First-principles data

crystal; case; method; remark; result
titanium-doped HfO2 in the polar Pca2_1 phase, Ti on 6.25% of cation sites; (111) film, -3% biaxial strain, Hf30Ti2O64 SQS cell, homogeneous polarization switching via Pbcm with O crossing the cation planes; r2SCAN+rVV10; -; "volume per cation site (at the transition state) 31.18 Å³; calculated band gap (at the transition state) 3.51 eV"
polar orthorhombic (Pca21) Hf0.5Zr0.5O2 with Ti on 6.25% of the cation sites; (111) film at -3% biaxial strain, one quasi-random Hf15Zr15Ti2O64 cell, uniform polarization reversal through the tetragonal structure; r2SCAN+rVV10; -; "volume per cation site (at the transition state) 32.85 Å³; calculated band gap (at the transition state) 3.33 eV"
In- and Ta-codoped o-ZrO2 (Pca2₁), In at 6.25% and Ta at 6.25% of the cation sublattice; stress-free, Zr28In2Ta2O64 SQS supercell, one configuration; r2SCAN+rVV10; -; "volume per cation site 33.80 Å³; mean polar displacement of the anions from their fluorite sites 0.286 Å"
HfO2 in the polar orthorhombic Pca2_1 structure with Al replacing 12.5% and Ce replacing 6.25% of the cations, charge-balanced by vacancies on 3.12% of the O sites; stress-free, Hf26Al4Ce2O62 SQS supercell, one configuration; r2SCAN+rVV10; -; "volume per cation site 32.89 Å³; mean polar displacement of the anions from their fluorite sites 0.223 Å"
polar orthorhombic (Pca21) Hf0.5Zr0.5O2 with Ga on 6.25% of the cation sites and compensating vacancies on 1.56% of the O sites; zero stress, one Hf15Zr15Ga2O63 SQS supercell, coherent switching path through the t-phase; r2SCAN+rVV10; the tetragonal structure is distorted; "volume per cation site (at the transition state) 33.56 Å³; calculated band gap (at the transition state) 4.06 eV"
zinc and silicon co-doped GaN, rocksalt phase, at 16.7% and 16.7% of the cation sites, respectively; stress-free, Ga32Zn8Si8N48 SQS supercell, one configuration; r2SCAN+rVV10; -; volume per cation site 18.35 Å³
tetragonal P42/nmc phase of ZrO2 with Al (6.25% of cation sites) and Ce (3.12% of cation sites), charge-balanced by vacancies on 1.56% of the O sublattice; stress-free, Zr29Al2CeO63 SQS supercell, one configuration; r2SCAN+rVV10; -; volume per cation site 33.78 Å³
polar orthorhombic (Pca21) ZrO2 with Ca on 3.12% of the cation sites and compensating vacancies on 1.56% of the O sites; film orientation (111), +2% biaxial strain, Zr31CaO63 simulation cell, one quasi-random structure; r2SCAN+rVV10; -; "volume per cation site 34.80 Å³; mean polar displacement of the anions from their fluorite sites 0.250 Å; mean in-plane stress (positive if tensile) 5.9 GPa"
AlN in the flat-layer P6_3/mmc-type hexagonal structure (planarity imposed), 33.3% of cation sites occupied by Sc; epitaxially strained to the (0001) plane of the wurtzite phase at 0% biaxial strain, single Al32Sc16N48 SQS; r2SCAN+rVV10; -; "volume per cation site 20.64 Å³; c/a ratio 1.374; mean in-plane stress (positive if tensile) -25.7 GPa"
antipolar orthorhombic Pbca ZrO2 with a gadolinium cation fraction of 6.25% and a compensating oxygen-vacancy concentration of 1.56% of O sites; -3% biaxial strain relative to the polar phase's (001) plane, lowest-energy orientation for this phase, one Zr30Gd2O63 SQS cell; r2SCAN+rVV10; -; "volume per cation site 33.64 Å³; mean in-plane stress (positive if tensile) -3.8 GPa"
layered hexagonal (held flat) GaN with Ca on 16.7% of the cation sites and Zr on 16.7% of the cation sites; stress-free, one quasi-random Ga32Ca8Zr8N48 cell; r2SCAN+rVV10; -; "volume per cation site 24.87 Å³; c/a ratio 1.340"
sphalerite-structure AlN:Sc (45.8 at.% of cations); stress-free, Al26Sc22N48 SQS supercell, one configuration; r2SCAN+rVV10; -; volume per cation site 24.21 Å³
layered hexagonal (held flat) AlN with Sc on 25% of the cation sites, with the dopants confined to every second basal plane; stress-free, Al36Sc12N48 cell; r2SCAN+rVV10; -; "volume per cation site 21.27 Å³; c/a ratio 1.250"
polar orthorhombic (Pca21) Hf0.5Zr0.5O2 with Si on 6.25% of the cation sites; clamped to the polar phase's (001) plane at +2% biaxial strain, in its own lowest orientation, one quasi-random Hf15Zr15Si2O64 cell; r2SCAN+rVV10; -; "volume per cation site 34.39 Å³; mean in-plane stress (positive if tensile) 4.4 GPa"
rock salt Al0.67Sc0.33N with In on 12.5% of the cation sites; stress-free, one quasi-random Al26Sc16In6N48 cell; r2SCAN+rVV10; -; volume per cation site 19.84 Å³
t-phase ZrO2 (space group P42/nmc) with 6.25 cation% Ti; 0% biaxial strain relative to the polar phase's (111) plane, lowest-energy orientation for this phase, one Zr30Ti2O64 SQS cell; r2SCAN+rVV10; -; "volume per cation site 33.63 Å³; mean in-plane stress (positive if tensile) 0.3 GPa"